compound; space group; system; theory; remark; substitution energy E_sub [eV]
A15 Nb3Pt; Pm-3n; Ga(Nb) defect, substitution level 1/24; r²SCAN+SOC; doubtful: it includes the strain energy of another functional's geometry; -0.13
Cd3Hg2Te5; Cm; Sb(Te) defect (site 2 of 5), substitution level 1/15; r2SCAN meta-GGA; doubtful; 1.46
PdSc6Si2; P31m; Ge(Si) defect, substitution level 1/6; r²SCAN+SOC; doubtful: it includes the strain energy of another functional's geometry; -0.40
Al3In3P5Sb; P3m1; Ge(Al) defect (site 2 of 3), substitution level 1/12; DFT-LDA; doubtful: it includes the strain energy of another functional's geometry; 1.60